Simulation summary

HSE06 run on rhombohedral YOF [R-3m], interstitial As (remark: the guest may have taken a host atom's site) finished: distance from the As atom to its nearest neighbour, O (charge +5) = 1.68 Å, distance from the As atom to its nearest neighbour, O (charge +3) = 1.79 Å, distance from the As atom to its nearest neighbour, Y (charge -3) = 2.53 Å
HSE06 (partly with r2SCAN force constants) + T-matrix and Boltzmann transport run on cubic boron monoarsenide [#216], F_As defect, neutral, F relaxed off-center, defect concentration 1 × 10²⁰ cm⁻³ (remark: the same calculation in r2SCAN missed its lab check; from a small supercell, whose images affect the defect strongly) finished: mean phonon-defect scattering rate from the mass change alone (1.5 THz) = 0.11 ns⁻¹, mean phonon-defect scattering rate from the mass change alone (2 THz) = 0.35 ns⁻¹, mean phonon-defect scattering rate from the mass change alone (3 THz) = 1.7 ns⁻¹, mean phonon-defect scattering rate from the mass change alone (4 THz) = 5.8 ns⁻¹, mean phonon-defect scattering rate from the mass change alone (6 THz) = 35 ns⁻¹, mean phonon-defect scattering rate from the mass change alone (8 THz) = 62 ns⁻¹
binary-encounter-Bethe (BEB) theory on Hartree-Fock orbitals with an ωB97M-V threshold run on gaseous ClF3, name: chlorine trifluoride (remark: not checked against measurements) finished: electron-impact ionization rate coefficient (Maxwellian electrons, kT = 2 eV) = 1.8e-17 m³/s, electron-impact ionization rate coefficient (Maxwellian electrons, kT = 3 eV) = 2.5e-16 m³/s, electron-impact ionization rate coefficient (Maxwellian electrons, kT = 5 eV) = 2.7e-15 m³/s, electron-impact ionization rate coefficient (Maxwellian electrons, kT = 10 eV) = 2.2e-14 m³/s
r2SCAN+rVV10 run on hydrogenated amorphous silicon carbonitride (SiCN:H) with 39% H (modelled as Si36N22C28H54), reaction Si-N + HF → Si-F + H-N of one molecule with one Si-N bond, at one 1.73 Å bond picked as typical, with the attacked Si bonded to 1 H and 3 N, and the leaving N to 3 Si at angles of 100° and 131° to the bond (remark: the glass is a bond-switching model; the attacked bond doesn't fully break; a higher saddle may lie on the way) finished: calculated gap of the cell at Γ (at the transition state) = 4.13 eV
r2SCAN with semicore states run on amorphous In-Ga-Zn oxide (In:Ga:Zn = 10:1:1), In atom (bonded to 5 O at 2.04 to 2.25 Å), defect-free, quenched sample 4 (remark: such values missed their lab check, which had only other elements; a learned potential made the glass) finished: quadrupole coupling C_Q of ¹¹⁵In = 426 MHz
RPBE//r2SCAN+rVV10 run on bare W(110) slab, full inhibitor layer of hexamethyldisilazane (bound by SiMe3(NHSiMe3) → Si2C6H18N* + ½ H2), 1.48 nm² surface unit cell, packing density 2.0 molecules/nm² (remark: r2SCAN+rVV10 missed its lab check on layers' densities and losses; a molecule has in effect broken; other bonds change too) finished: reaction energy of putting back the most weakly held molecule = 1.86 eV
PBE0-D3(BJ)//ωB97X-D3(BJ) run on gas-phase ion-pair formation e⁻ + TiCl3(NEtMe) → TiCl3⁻ + NEtMe⁺ (rearranged) + e⁻ (remark: not checked against measurements) finished: thermochemical threshold energy at 0 K = 6.24 eV
rev-vdW-DF2//r2SCAN+rVV10 run on Si(110) with one H atom bonded to every first-layer Si atom, reaction Si-H* + HfCl4 → Si-HfCl3* + HCl (ligand exchange on a hydrogen-ended surface), 1.25 nm² supercell (remark: not checked against measurements) finished: adsorption energy before reaction (negative if bound) = -0.35 eV, reaction energy (from the separated reactants to the separated products) = 1.54 eV, reaction energy (from the separated reactants to the adsorbed products, before desorption) = 1.35 eV, desorption energy of the gaseous product = 0.19 eV
ωB97M-V//ωB97X-D3(BJ) run on gaseous SnFBr3, name: tribromofluorotin finished: change in the cation's energy on relaxing from the neutral's geometry = -0.74 eV, change in the anion's energy on relaxing from the neutral's geometry = -1.10 eV
r2SCAN run on Cl replacing Ni at a (111) twin boundary in NiSi (MnP-type), 0.88 solutes per nm² of boundary finished: shortest Cl-Ni distance = 2.29 Å, shortest Cl-Si distance = 2.31 Å, expansion normal to the boundary, relative to the clean one = 0.11 Å
HSE06 run on 4H-carborundum [#186], C_i-As_Si, 4H polytype, charge 0, spin 1/2, on the hexagonal site of Si, about Cs symmetry, nucleus: As with 4 C at 1.77 to 1.93 Å, part of the defect, 1.77 Å from the atom with the most spin finished: quadrupole coupling eQVzz/h of ⁷⁵As = -101 MHz, field-gradient asymmetry η = 0.11, net spin on the atom (in its Voronoi cell) = 0.017 electrons, net s spin on the atom (in its PAW sphere) = -0.003 electrons, net p spin on the atom (in its PAW sphere) = -0.012 electrons, net d spin on the atom (in its PAW sphere) = 0.020 electrons
r2SCAN-D4//ωB97X-D3(BJ) run on the gas-phase dissociation BF3(OH2) → BF2(OH2) + F (remark: not checked against measurements) finished: bond dissociation energy at 0 K = 7.19 eV
harmonic transition-state theory on r2SCAN+rVV10//rev-vdW-DF2 run on reaction Ir(cyclo[CCHCHCHCH])* → Ir* + cyclo[CCHCHCHCH]* on Si-terminated IrSi(011) (axes b < a < c) (remark: the same calculation in rev-vdW-DF2 missed its lab check on barriers; the saddle has no imaginary mode on a rigid slab) finished: log10 of the forward rate constant in s⁻¹ (200 °C) = -6.0, log10 of the forward rate constant in s⁻¹ (300 °C) = -2.7, log10 of the forward rate constant in s⁻¹ (400 °C) = -0.4, log10 of the backward rate constant in s⁻¹ (300 °C, per site at unit coverages) = 7.6
RPBE//r2SCAN+rVV10 run on otherwise H-terminated Ge(001)-(2×1), reaction SiH3Cl(g) → SiH2Cl* + H* (dissociative adsorption) at the two atoms of one dimer (bare Ge and bare Ge), 2.56 nm² supercell (remark: r2SCAN+rVV10 missed its lab check on barriers) finished: activation barrier (from the adsorbed state) = 0.52 eV, transition-state energy (relative to the separated reactants) = 0.60 eV, reverse barrier = 1.55 eV, overall barrier (largest rise from any state to a later one) = 0.60 eV
HSE06 run on Ge dangling bond back-bonded to three Ge atoms near the SiO2/Ge(001) interface, 0.7 Å into the Ge from interface 1, total charge 0, reaction: Ge• + HF → Ge-F + H (remark: one path at one site in one model; the released atom ends up bonded, not free; an end point may not be fully relaxed; not checked against measurements) finished: energy of the initial state relative to the neutral dangling bond alone and HF in the gas = -0.10 eV, energy of the transition state relative to the neutral dangling bond alone and HF in the gas = 1.76 eV, energy of the final state relative to the neutral dangling bond alone and HF in the gas = 0.59 eV, reaction energy from separated reactants to separated products = 1.42 eV
optB88-vdW//r2SCAN+rVV10 run on a-HfO2 (6.7 OH/nm²), reaction O-[C3H7Cl2Si]* + Hf(NMe2)4 → O-Hf(NMe2)3* + [C3H7Cl2Si]NMe2* (Hf(NMe2)4 = tetrakis(dimethylamido)hafnium) at a full inhibitor layer of trichloro(propyl)silane (bound by Si(nPr)Cl3 + H* → SiC3H7Cl2* + HCl; 2.5 per nm²), less one molecule per cell,, surface cell area 1.19 nm² (remark: not checked against measurements; a higher saddle may lie on the way; an unconfirmed saddle; one patch of a glass that a learned potential made) finished: transition-state energy (relative to the separated reactants) = -0.54 eV, activation barrier (from the adsorbed state) = 0.74 eV
r2SCAN run on w-Al0.67Sc0.33N:(Mg,O) with Mg substituting 8.33% of cations and O substituting 8.33% of anions, fully relaxed, single Al28Sc16Mg4N44O4 SQS (remark: the same calculation in r2SCAN+rVV10 missed its lab check) finished: optical permittivity perpendicular to c = 4.84, optical permittivity along c = 5.05
LAK on r2SCAN geometries run on amorphous InGaZnO4, O atom (bonded to 2 In and 2 Ga at 1.88 to 2.38 Å), defect-free, quenched sample 6 (remark: such values missed their lab check; a learned potential made the glass) finished: quadrupole coupling C_Q of ¹⁷O = -3.14 MHz
r2SCAN run on interstitial H in a non-crystalline In-Ga-Zn mixed oxide (In:Ga:Zn = 1:4:1 by moles of metal), mean over O sites coordinated by 2 Ga and 2 Zn (remark: a learned potential made the glass; not checked against measurements) finished: energy relative to the average O site (charge +1) = 0.10 eV
PBEsol run on cubic diamond (carbon), Ca_C defect, in the q = -2 charge state (remark: from a small supercell, whose images affect the defect strongly) finished: distance from Ca to C (the 4 nearest C) = 1.95 Å, stretching force constant between Ca and C (the 4 nearest C) = 25.4 eV/Å²
rev-vdW-DF2//r2SCAN+rVV10 run on bare Cu(111) slab, reaction [CH3S]* + HfCp(NMe2)3 → NMe2* + [CH3S]Hf(C5H5)(NMe2)2 (HfCp(NMe2)3 = (cyclopentadienyl)tris(dimethylamido)hafnium) at a full inhibitor layer of methanethiol (bound by MeSH → CH3S* + ½ H2; 6.1 per nm²), less one molecule per cell,, surface cell area 1.48 nm² (remark: not checked against measurements) finished: transition-state energy (relative to the separated reactants) = 0.94 eV, activation barrier (from the adsorbed state) = 1.71 eV, reaction energy (from the separated reactants to the adsorbed products) = 0.52 eV, reaction energy (from the separated reactants to the separated products) = 1.19 eV
ωB97X-D3(BJ) run on Ga(CH3)3 + CH3 → Ga(CH2)(CH3)2 + CH4 (abstraction, gas phase) finished: C-H distance (reacting bond in the first reactant) = 1.10 Å, C-H Mayer bond order (reacting bond in the first reactant) = 0.95, Hirshfeld charge on the Ga in the first reactant = 0.52 e, Hirshfeld charge on the C at the reaction site in the first reactant = -0.29 e
HISS run on wurtzite gallium(III) nitride, Os_Ga defect, M_tot = 0 μ_B at q = +1, M_tot = 1 μ_B at q = 0 (remark: such values missed their lab check) finished: relaxation energy (charge +1, from the geometry of charge 0) = 0.73 eV, Huang Rhys factor (charge +1, from the geometry of charge 0) = 18, effective phonon energy (charge +1, along the +1/0 configuration coordinate) = 36 meV, relaxation energy (charge 0, from the geometry of charge +1) = 0.69 eV, Huang Rhys factor (charge 0, from the geometry of charge +1) = 17, effective phonon energy (charge 0, along the +1/0 configuration coordinate) = 35 meV
RPBE//r2SCAN+rVV10 run on bare Ru(0001) slab, trichloro(propyl)silane adsorbed, surface cell area 1.01 nm² (remark: not checked against measurements) finished: molecular adsorption energy (negative if bound) = 0.74 eV